Simulation summary

- monoclinic Ga2O3, P_{Ga} defect, Ga tetrahedral site, q = +2, defect density 1e20 cm⁻³, without phonon–carrier scattering: PBEsol (partly with r2SCAN force constants) + T-matrix and Boltzmann transport (remark: the same calculation in r2SCAN missed its lab check on dopants that give free carriers; the defect's scattering is probably a little low) average inverse phonon lifetime due to defects at 1.5 THz 3.5 ns⁻¹, average inverse phonon lifetime due to defects at 2 THz 16 ns⁻¹, average inverse phonon lifetime due to defects at 3 THz 74 ns⁻¹, average inverse phonon lifetime due to defects at 4 THz 85 ns⁻¹, average inverse phonon lifetime due to defects at 6 THz 100 ns⁻¹
- the gas-phase dissociative ionization e⁻ + SnClI → SnI⁺ + Cl + 2 e⁻: ωB97M-V//ωB97X-D3(BJ) (remark: not checked against measurements) thermodynamic energy threshold E_thr at 0 K 10.84 eV
- a-HfO2 slab with 6.7 surface OH per nm², reaction O-H* + Hf(OtBu)4 → O-Hf(OtBu)3* + tBuOH (Hf(OtBu)4 = tetrakis(tert-butoxo)hafnium) at a full inhibitor layer of butanethiol (bound by BuSH + OH* → C4H9S* + H2O; 3.3 per nm²), less one molecule per cell,, slab cell with a surface area of 1.19 nm²: ωB97M-V//r2SCAN+rVV10 (remark: not checked against measurements; one patch of a glass that a learned potential made) ΔE, separated reactants → adsorbed products -1.42 eV
- a-Ga-Zn-O (cation ratio Ga:Zn = 5:1), Ga atom (neighbours O at 1.86, 1.92, 1.92, 2.04 and 2.13 Å; nearest metal Zn at 3.02 Å; 4.85 Å from the defect) at an O vacancy (charge +1; the missing O was bonded to 3 Ga; nearest metals Ga at 1.6 Å, Ga at 2.7 Å, Ga at 2.8 Å, Ga at 3.1 Å and Ga at 3.4 Å): HSE06 on r2SCAN geometries (remark: not checked against measurements; a learned potential made the glass; this method's Ga and In couplings were 30 to 70% too small in two measured radicals; the isotropic part lacks core polarization; this form is never the stable one in HSE06) isotropic ⁶⁹Ga hyperfine interaction A_iso 59.2 MHz, ⁶⁹Ga principal HFCC (smallest in magnitude) 57.2 MHz, principal value of A(⁶⁹Ga) with the second-largest magnitude 57.5 MHz, largest-magnitude principal value of the ⁶⁹Ga hyperfine tensor 63.0 MHz
- gas-phase dissociation WF5(OiPr) → WF4(OiPr) + F: r2SCAN-D4//ωB97X-D3(BJ) (remark: not checked against measurements) BDE at 0 K 5.32 eV
- gaseous Hf(NH2)3⁺, singlet, cation of: triamidohafnium: ωB97X-D3(BJ) zero-point vibrational energy (ZPVE) 2.054 eV
- the gas-phase dissociative ionization e⁻ + Ta(NMe2)5 → Ta(NMe2)4⁺ + NMe2 + 2 e⁻: PBE0-D3(BJ)//ωB97X-D3(BJ) (remark: not checked against measurements) thermodynamic energy threshold E_thr at 0 K 7.01 eV
- TiN (No. 225), C randomly substituted for N, defect-to-lattice-site ratio 2.9:100, corresponding to 6% of the nitrogen positions: r2SCAN on PBEsol geometries electronic density of states at the Fermi energy, N(EF) 0.37 states/(eV atom)
- SiO2/GaN stack with interfaces on the polar GaN faces, Ga atom (bonded to 1 H at 1.74 Å and 4 N at 1.97 to 2.08 Å; bonded to the added H; 1.2 Å into the GaN from the interface at the N face (000-1) of GaN) at interstitial H (charge -1; 2.0 Å into the GaN from the interface at the N face (000-1) of GaN) in a stack: hybrid DFT (HSE06) (remark: one small model of the interface) ground-state Ga partial charge from intrinsic atomic orbitals 0.80 e
- CO adsorbate layer on the Si termination of C49-TiSi2(021) (axis convention a < c < b), lateral cell area: 1.36 nm²: rev-vdW-DF2 (remark: not checked against measurements) average E_ads at 11.1 adsorbates/nm², negative for exothermic adsorption -0.86 eV, average E_ads at 11.8 adsorbates/nm², negative for exothermic adsorption -0.80 eV
- dissociation of adsorbed N2 into 2 adsorbed N atoms on Co/Si-terminated CoSi2(110): optB88-vdW//rev-vdW-DF2 (remark: not checked against measurements) ΔrE for separately adsorbed species -0.15 eV
- bare W(110) surface, reaction benzotriazole → C6H5N3* (with its ring open), slab cell with a surface area of 1.13 nm²: r2SCAN+rVV10 (remark: this method missed its lab check on barriers) energy barrier with respect to the adsorbed state 0.13 eV, transition-state level, with the zero of energy at the separated reactants -4.16 eV